Simulation summary

WNbRuNi (Pmmm)
functional: HISS
calculated band gap: 0.00 eV

Bi4Se3O4 (Amm2)
functional: WC
remark: doubtful
harmonic average of the effective mass of holes over crystal directions: 0.413 m_e